Ga2SeS (P-6m2) (-0.8% uniaxial strain along [1-100]) was studied in PBE+D3(BJ), where its effective mass of electrons equals 0.16 m_0.

Within LDA, MgTi2O4 (magnesium titanium oxide) (Fd-3m) (at 5 GPa) is found to have an average DOS within approximately ±0.4 eV of the Fermi level of 0.535 states/eV per atom.

CaV4O7 (calcium vanadium oxide) (C2/c) was studied in PBE+U, where its atomic volume equals 15 Å³/atom.

Measurements on AlFe3 (Fm-3m) find a density of 6.7 g/cm³. L12 AlFe3 was studied in PBEsol, where its density ρ equals 6.930 g/cm^3, its average nearest-neighbor distance equals 2.545 Å, its a equals 3.599 Å and its mean Fe-site bond distance (CN = 12) equals 2.545 Å.